## W<sub>3</sub>GeSi<sub>5</sub> (Fmm2), substitutional bismuth impurity at the silicon site (next to 3 Ge, 2 Si and 5 W), 1 in 15
PW91 results
remark: doubtful: it includes the strain energy of another functional's geometry
substitution energy: 4.2 eV

## SnSi2 (I-4m2), As substituting for Si (next to 4 Si), 5% As
BLYP results
calculated gap between filled and empty levels: 0.000 eV

## cubic BaCl<sub>2</sub>(111) surface, 12.5 Å film
DFT (LDA) results
electron affinity: 2.0 eV

## NaSi<sub>2</sub>N<sub>3</sub>(110) surface (Cmc2<sub>1</sub>), 9.5 Å film
HSE06@PBE results
calculated band gap: 4.3 eV

## Al4P3As (Amm2), neutral Cu interstitial, 32-atom cell, from the pure elements
r2SCAN+D4 results
remark: doubtful: it includes the strain energy of another functional's geometry
defect formation energy: 2.1 eV

## Al5In3Ga4Te2Se10, sheet
DFT-PBE results
remark: doubtful: it includes the strain energy of another functional's geometry
energy of formation: -0.6 eV/atom

## zinc-blende InSb(110) surface, 13.8 Å film
WC results
remark: doubtful: it includes the strain energy of another functional's geometry
surface energy: 0.4 J/m2

## ZrAl3 (C2/m), Ta substituting for Zr, 1 in 8
DFT-PBEsol results
density of states within about 0.4 eV of the Fermi level: 0.283 states/eV per atom